First-principles data

[SevenNet-0 (machine-learned potential)] rhombohedral In2NTe in R-3m, rhombohedral: lowest q = 0 optical phonon frequency ν_opt (minus sign if imaginary) = -132.8 cm-1